Calculated properties

formula & space group & case & functional & remark & result \\
\hline
bixbyite In2O3 & Ia-3, no. 206 & boron interstitial (B(i)), atoms exchanged with reservoirs of the pure elements & rev-vdW-DF2 with HSE06 band edges & a lower state may be missing; an unsure finite-size correction; not checked against measurements & formation energy with Fermi level in mid gap -4.09 eV; most stable charge with Fermi level in mid gap 3 e \\
lone Cu adatom on the Mo-alloyed Ta(110) surface, with Mo in 25% of top-layer sites & - & - & transition-state theory on RPBE with r2SCAN+rVV10's prefactor & not checked against measurements; the added element's arrangement is assumed & rate per path of hopping in the easiest direction (25 °C) 1.4e+06 s⁻¹; rate per path of hopping in the easiest direction (100 °C) 2.3e+07 s⁻¹; rate per path of hopping in the easiest direction (250 °C) 5.6e+08 s⁻¹; rate per path of hopping in the easiest direction (400 °C) 3.2e+09 s⁻¹ \\
reaction Mo((CH3)3CN)2(N(CH3)2)* → Mo((CH3)3CN)2* + N(CH3)2* on Si-terminated Mo3Si(110) & - & - & optB88-vdW//rev-vdW-DF2 & the same calculation in rev-vdW-DF2 missed its lab check & activation barrier from the adsorbed reactant 0.55 eV \\
orthorhombic NiB & Cmcm, no. 63 & - & DFT-r2SCAN & not checked against measurements & product ρλ of resistivity and mean free path (constant mean free path, along a) 14.4 ×10⁻¹⁶ Ω m²; product ρλ of resistivity and mean free path (constant mean free path, along b) 10.8 ×10⁻¹⁶ Ω m²; product ρλ of resistivity and mean free path (constant mean free path, along c) 8.69 ×10⁻¹⁶ Ω m²; product ρλ of resistivity and mean free path (constant mean free path, averaged over directions) 10.8 ×10⁻¹⁶ Ω m² \\
wurtzite GaN & P63mc & Ga on N's site, charge +3, spin 1/2, about Cs symmetry, nucleus: Ga with 2 N at 2.13 Å and 3 Ga at 2.38 to 2.39 Å, part of the defect and with the most spin & DFT-HSE06 & this charge is never the stable one; the isotropic part lacks core polarization & isotropic ⁶⁹Ga hyperfine coupling a 427 MHz; axial ⁶⁹Ga hyperfine coupling b (A∥ = a + 2b) 126 MHz \\
amorphous InGaZnO4 cooled from the melt at 270 K/ps & - & O atom (neighbours Zn at 1.96 Å (which has 4 O), Zn at 1.98 Å (4 O), In at 2.05 Å (4 O); 2.93 Å from the defect) at an O vacancy (charge +2; the missing O was bonded to 1 In and 2 Zn; nearest metals Zn at 1.9 Å, Zn at 2.3 Å, In at 2.4 Å, Zn at 3.3 Å and In at 3.3 Å), spectral broadening 1 eV, measured ZnO peak used as the energy calibration standard & LAK with a full core hole on r2SCAN geometries & not checked against measurements; a learned potential made the glass & peak cross-section of the O K-edge absorption (1st of 5 peaks) 0.35 Mb; peak cross-section of the O K-edge absorption (2nd of 5 peaks) 0.79 Mb; peak cross-section of the O K-edge absorption (3rd of 5 peaks) 0.67 Mb; peak cross-section of the O K-edge absorption (4th of 5 peaks) 0.51 Mb; peak cross-section of the O K-edge absorption (5th of 5 peaks) 0.50 Mb \\
w-Al0.75Sc0.25N with 6.25% Hf and 2.08% compensating vacancies on the cation sublattice & - & (0001) film, +2% epitaxial strain, one Al32Sc12Hf3N48 SQS supercell & DFT-PBEsol & not checked against measurements & lattice constant a 3.348 Å; lattice constant c 4.755 Å \\
pristine NiAl (110) facet & - & C atom (bonded to 3 H and C; one of 3 alike) of intact adsorbed AlEt3, surface concentration Γ = 1.08 nm⁻² & r2SCAN+rVV10 & - & bond length C-H 1.09 Å; bond length C-C 1.53 Å; height above the adsorbate-free surface's top heavy atom 4.6 Å \\
a-In–Ga–Zn–O with cation ratio In:Ga:Zn = 4:2:3 & - & O atom (bonded to 3 In at 2.05 to 2.12 Å), pristine, quenched model 3 & LAK on r2SCAN geometries & such values missed their lab check; a learned potential made the glass & quadrupole coupling C_Q of ¹⁷O 4.11 MHz \\
aqueous conversion of [In(HPO4)(H2O)5]⁺ (octahedral, singlet, ligand bound by 1 phosphoryl O, protonated at phosphoryl O) to [In(HPO4)(H2O)6]⁺ (pentagonal bipyramidal, singlet, ligand bound by 1 phosphoryl O, protonated at phosphoryl O) & - & balanced by liquid water; ligand, in any protonation state: phosphate & PBE0-D3(BJ)/SMD//B3LYP-D4 with no outer waters & not checked against measurements & standard Gibbs energy change at 25 °C 27.0 kJ/mol \\
P42/nmc Hf0.5Zr0.5O2 containing 3.12 cation% Ge and non-compensating O vacancies on 3.12% of the O sublattice & - & relaxed lattice parameters and positions (zero stress), one Zr16Hf15GeO62 SQS, no configurational averaging & r2SCAN+rVV10 & - & effective coordination number of Ge 2.4; mean bond length of Ge 2.089 Å; effective coordination number of Hf 6.4; mean bond length of Hf 2.127 Å; effective coordination number of Zr 6.5; mean bond length of Zr 2.148 Å \\
gaseous Zn(OAc)2 & - & name: bis(acetato)zinc & ωB97X-D3(BJ) & - & Hirshfeld charge on the Zn atom 0.63 e; Hirshfeld charge on each acetato ligand -0.31 e \\
gaseous SiH4 & - & N2 bath gas at 100 Pa, reactant at 10 Pa & unimolecular rate theory on CCSD(T)//PBE0-D3(BJ) & the same calculation in ωB97M-V missed its lab check on main-group rates & log10 of the total one-step unimolecular decomposition rate in s⁻¹ (100 °C) -21.4; log10 of the total one-step unimolecular decomposition rate in s⁻¹ (200 °C) -14.4; log10 of the total one-step unimolecular decomposition rate in s⁻¹ (300 °C) -9.8; log10 of the total one-step unimolecular decomposition rate in s⁻¹ (400 °C) -6.6; temperature at which the total one-step unimolecular decomposition rate reaches 0.01 s⁻¹ 640 °C \\
HI adsorbed on the NiSi (010) facet terminated by nickel and silicon (b axis shortest, c axis longest) & - & - & rev-vdW-DF2 & - & zero-point energy change on adsorption 0.03 eV; net Bader charge on the adsorbate 0.05 e; work function change on adsorption (one adsorbate per 1.16 nm²) -0.41 eV; highest harmonic wavenumber of the adsorbate 1991 cm-1 \\
Σ97 (940)[001] symmetric tilt grain boundary in fcc Al & - & - & DFT-PBEsol & the same calculation in r2SCAN missed its lab check & grain boundary energy 0.603 J/m² \\
the aqueous cleavage of the Ga-O bond of Ga(OH)2(H2O)-OGa(OH)2(H2O) (a cluster model of Ga2O3) by acid hydrolysis with H3O⁺ & - & 3 further explicit waters, etchant at 1 mol/L, hydrolysis & B3LYP-D4/C-PCM & this method missed its lab check; the metal has fewer neighbors than in many solids, so may react far more easily than its film; the metal may hold too few waters; ωB97M-V's barriers on metals are below measured ones; forms with a further bridge, which can be much lower, were left out & Gibbs energy rise at 25 °C (between the two points that set ωB97M-V's barrier) 34.7 kJ/mol \\
tetragonal Zr2Si & I4/mcm, no. 140 & at stoichiometry & RPBE + transition-state theory with r2SCAN vibrations & the same calculation in r2SCAN missed its lab check on diffusion in compounds; a lower path may exist & Arrhenius activation energy at 300 °C of the net-transport (not tracer) diffusivity of Zr (along c) 5.07 eV; log10 of the net-transport (not tracer) diffusivity of Zr in cm²/s at 100 °C (along c) -68.8; log10 of the net-transport (not tracer) diffusivity of Zr in cm²/s at 300 °C (along c) -44.8; log10 of the net-transport (not tracer) diffusivity of Zr in cm²/s at 400 °C (along c) -38.2 \\
monoclinic BaPt2Ga2 & P2_1/c, no. 14 & r2SCAN-relaxed structure, b < c < a & DFT-r2SCAN & - & mean Fermi velocity 4.17 ×10⁵ m/s \\
gaseous Ti(SiH3)(OMe)3 & - & name: trimethoxo(silyl)titanium & ωB97X-D3(BJ) & - & Hirshfeld charge on the Ti atom 0.53 e; Hirshfeld charge on the silyl ligand -0.14 e; Hirshfeld charge on each methoxo ligand -0.13 e \\
InGaZnO4 (R3m) with Ta on 25% of the Zn sites (3.1×10²¹ cm⁻³) & - & crystal with Ga and Zn in separate layers, periodic array of neutral dopants, at the undoped r2SCAN lattice, site symmetry m, no spin-orbit coupling & LAK on r2SCAN geometries & not checked against measurements; another form is close in energy, and other methods may prefer it & Fermi level above the conduction band edge (undoped host with as many electrons in jellium) 2.691 eV \\
AlB2-type VB2 & - & DFT-r2SCAN optimised crystal structure & DFT-r2SCAN & - & ballistic conductance per area (across the (0001) plane) 1.17 ×10¹⁵ S/m²; ballistic conductance per area (across the (10-10) plane) 0.978 ×10¹⁵ S/m²; ballistic conductance per area (across the (11-20) plane) 0.981 ×10¹⁵ S/m²; ballistic conductance per area (across the (10-11) plane) 1.04 ×10¹⁵ S/m² \\
baddeleyite (ZrO2) & - & titanium substitutional on zirconium (Ti(Zr)), charge +1, spin 1/2, about C1 symmetry, nucleus: O with 1 Ti at 1.86 Å and 2 Zr at 2.19 to 2.24 Å, 2.61 Å from the atom with the most spin & DFT-HSE06 & a lower, rearranged state exists & net p spin on the atom (in its PAW sphere) 0.071 electrons \\
free-standing Hf0.5Zr0.5O2 slab (parent phase: monoclinic P21/c, orientation: (010), cation layers: 6) & - & alternating Hf/Zr layers, 2 substitution(s) of 2 F for one O per 27 Å² cell on each side & r2SCAN+rVV10 & not checked against measurements & change from the bulk in the spacing between cation layers 1 and 2 (counted from the surface, mean of both faces) 0.7 %; change from the bulk in the spacing between cation layers 2 and 3 (counted from the surface, mean of both faces) 0.1 %; change from the bulk in the spacing between cation layers 3 and 4 (counted from the surface, mean of both faces) 0.1 % \\
SiH2(OH)-Ge(SiH3)3 + HO2⁻ reaction in aqueous solution (Si–Ge bond oxidation, SiGe cluster model) & - & explicit solvation by 3 extra waters, 1 molar etchant, oxidation in more than one elementary step & ωB97M-V/SMD//B3LYP-D4 & this method missed its lab check; ωB97M-V's barriers for Ge and SiGe are far above those from measured etch rates & Gibbs energy barrier at 25 °C (largest rise from the reactants or any minimum reached first) 31.1 kJ/mol; log10 of the Eyring rate per bond in s⁻¹ (25 °C, 1 mol/L of etchant) 7.3; log10 of the second-order Eyring rate constant per bond in L mol⁻¹ s⁻¹ (25 °C, dilute limit) 9.1 \\
tricarbonyl(2,3-dimethylbutadiene)ruthenium adsorbed on W(110), with half a layer of O in threefold hollows (2×1) & - & 0.88 intact molecules per nm² & r2SCAN+rVV10 & not checked against measurements; at best metastable, as a reacted form is lower in r2SCAN+rVV10 & adsorption energy (negative if bound) -1.82 eV \\
vacancy-compensated Bi-doped ZrO2 (monoclinic, P21/c) with 6.25% Bi on cation sites and 1.56% vacancies on O sites & - & relaxed lattice parameters and positions (zero stress), one Zr30Bi2O63 SQS, no configurational averaging & DFT-PBEsol & not checked against measurements & shortest edge of the pseudocubic cell 5.142 Å; middle edge of the pseudocubic cell 5.247 Å; longest edge of the pseudocubic cell 5.308 Å \\
hydroxylated α-cristobalite SiO2(101) with 4.9 single silanols per nm² & - & reaction O-SiH2(NEt2)* → O-SiH3* + EtN=CHMe (β-hydride elimination; following O-H* + SiH2(NEt2)2 → O-SiH2(NEt2)* + HNEt2; the grafted Si is bonded to one O of the surface), surface cell area 1.63 nm² & ωB97M-V//r2SCAN+rVV10 with a CCSD(T) cluster correction & not checked against measurements; a lower path may exist & activation barrier 3.01 eV; reverse barrier (from the adsorbed products) 1.65 eV \\
H-terminated Ge(111) & - & reaction SiHCl3(g) + H* → SiHCl2* + HCl(g) (exchange with a surface group; the two bonds swap partners) at a surface Ge atom, surface cell area 1.25 nm² & RPBE//r2SCAN+rVV10 & not checked against measurements & adsorption energy before reaction (negative if bound) 0.20 eV; reaction energy (from the separated reactants to the separated products) 0.80 eV; reaction energy (from the separated reactants to the adsorbed products, before desorption) 0.86 eV; desorption energy of the gaseous product -0.06 eV \\
one sulfur atom on suspended graphene containing a single carbon vacancy & - & - & transition-state theory on rev-vdW-DF2 on r2SCAN+rVV10 geometries & not checked against measurements; only between two bound sites, not for getting free; rough, by a factor of ten or more; no tunnelling & log10 of the rate of crossing the barrier through the sheet in s⁻¹ (from where it lands, 25 °C) -30.4; log10 of the rate of crossing the barrier through the sheet in s⁻¹ (from where it lands, 400 °C) -6.3 \\
cubic SiC & F-43m, no. 216 & Ge on Si's site at the coherent twin boundary on (111), rotational twin, charge state 0 & PBEsol on r2SCAN geometries & not checked against measurements & segregation energy (on the site nearest the fault plane, negative if bound) -0.018 eV \\
polar o-HfO2 co-doped on the cation sublattice with Ca (3.12%) and Nb (6.25%) & - & relaxed lattice parameters and positions (zero stress), one Hf29Nb2CaO64 SQS, no configurational averaging & DFT-HSE06 & not checked against measurements & mean optical permittivity 4.48 \\
amorphous HfO2 film on a monolayer of MoS2 & - & mean line of the regular S atoms inside the monolayer MoS2 in a stack & PBEsol on HSE06+D3(BJ) geometries & one small model of the interface & standard deviation over atoms of the initial-state S 2p shift 0.06 eV \\